Calculated properties

Within r²SCAN, a Sc substitutional on Nb (ScNb) in HfNb₂Mo₃ (space group P4/mmm, #123) (1 in 8) is found to have a substitutional energy of 1.2 eV.

Within GGA-PBEsol, a Ga substitutional on Zn (GaZn) (site 1 of 2) in Mg₂Hg₃Zn₂Te₇ (space group P1, #1) (1 in 4) is found to have a substitutional energy of 0.8 eV.

Within HSE, a Cu substitutional on Al (CuAl) (11-fold site) in Ni₆ZnAl₈ (space group R3̄, #148) (1 in 16) is found to have a substitutional energy of 1.7 eV.

Within BEEF-vdW, a Ni substitutional on W (NiW) in 2H-tungsten diselenide (1 in 18) (remark: doubtful: it includes the strain energy of another functional's geometry) is found to have a substitutional energy of 3.4 eV.

Within r²SCAN+SOC, Pd substituting for Al (site 2 of 2) in D022 TiAl3 (space group I4/mmm) (1 in 27) is found to have a substitutional energy of -0.1 eV.

Within GGA-PBEsol, a Ga substitutional on Zn (GaZn) in ordered Cd₀.₅Zn₀.₅O (space group I4̄2d, #122) (1 in 8) is found to have a substitutional energy of -1.3 eV.

Mn substituting for Cr (site 1 of 2) in CaCr2HfO6 (space group R3) (1 in 8) was studied in GGA-PBEsol, where its substitutional energy equals 1.0 eV.

Within PET-OMat-S (machine-learned potential), a Zn substitutional on Pt (ZnPt) in L12 Pt₃Sn (space group Pm3̄m, #221) (1 in 24) is found to have a substitutional energy of 0.0 eV.

A Cu substitutional on Ag (CuAg) in Ca₂Ag₆Zn (space group P3̄m1, #164) (1 in 18) was studied in GGA-PBEsol, where its substitutional energy equals 0.3 eV.

Within PET-MAD-S 1.6 (machine-learned potential), Cu substituting for Mg (site 1 of 2) in Mg3HfZr12 (space group P4/mmm) (1 in 6) is found to have a substitutional energy of -0.2 eV.

Within SevenNet-0 (machine-learned potential), O substituting for N in Sc3SnCN (space group P-3m1) (1 in 6) is found to have a substitutional energy of -2.3 eV.

A Hg substitutional on Cu (HgCu) (site 1 of 2) in ordered CuIn₀.₅Al₀.₅S₁.₅Se₀.₅ (space group P1, #1) (1 in 8) was studied in vdW-DF-cx (remark: doubtful: it includes the strain energy of another functional's geometry), where its substitutional energy equals 1.6 eV.

Within SevenNet-l3i5 (machine-learned potential), a Hf substitutional on La (HfLa) in LaScZn₂ (space group P4/mmm, #123) (1 in 8) is found to have a substitutional energy of 0.7 eV.

Au substituting for Co (site 2 of 3) in Co5Al4Ge (space group P4/mmm) (1 in 20) was studied in MACE-MPA-0 (machine-learned potential), where its substitutional energy equals 1.2 eV.

O substituting for N (next to 1 Al) in In3AlN3P (space group P3m1) (1 in 12) was studied in r²SCAN, where its substitutional energy equals -2.0 eV.

Cd substituting for Ca in CaF2 (space group Fm-3m) (1 in 16) was studied in PET-OMat-S+D3(BJ) (machine-learned potential), where its substitutional energy equals 5.4 eV.

Within MACE-MPA-0 (machine-learned potential), a Zn substitutional on Ag (ZnAg) in Ca₃Ag₃As₂Sb (space group P31m, #157) (1 in 18) is found to have a substitutional energy of 0.1 eV.

Al substituting for Ni in ZrNi2Si2 (space group I4/mmm) (1 in 10) was studied in HSE (remark: doubtful: it includes the strain energy of another functional's geometry), where its substitutional energy equals 0.7 eV.

Within SCAN+rVV10, a Fe substitutional (FeB) (6-fold site) in α-boron (1 in 48) (remark: doubtful: it includes the strain energy of another functional's geometry) is found to have a substitutional energy of 3.7 eV.

Within r²SCAN+D4, Bi substituting for Te in Mg2TeCl2 (space group R-3m) (1 in 7) is found to have a substitutional energy of 2.4 eV.

Li substituting for Ag in LaRhAgGa2 (space group Cmme) (1 in 6) was studied in r²SCAN+SOC (remark: doubtful: it includes the strain energy of another functional's geometry), where its substitutional energy equals 0.1 eV.

Within SOGGA, a Te substitutional on S (TeS) (3-fold site) in Bi₄As₂S₃ (space group P3̄m1, #164) (1 in 12) (remark: doubtful: it includes the strain energy of another functional's geometry) is found to have a substitutional energy of 0.2 eV.

Within HSE, a Sn substitutional on In (SnIn) (site 1 of 2) in ordered Hf₀.₅Ti₀.₅NiCuIn (space group P4̄m2, #115) (1 in 8) is found to have a substitutional energy of -0.4 eV.

Within HSE, a Nb substitutional on Ti (NbTi) in TiW₇ (space group P4̄m2, #115) (1 in 4) is found to have a substitutional energy of 0.0 eV.